First-principles data

Calculations on the gas-phase reaction [ZnH(OiPr)]2 → 2 ZnH(OiPr) with ωB97M-V//PBE0-D3(BJ) (remark: not checked against measurements) yield a dissociation enthalpy at 298 K of 166.8 kJ/mol, a Gibbs energy of reaction at 298 K and 1 bar of 115 kJ/mol, a Gibbs energy of reaction at 500 K and 1 bar of 78 kJ/mol and a Gibbs energy of reaction at 700 K and 1 bar of 42 kJ/mol.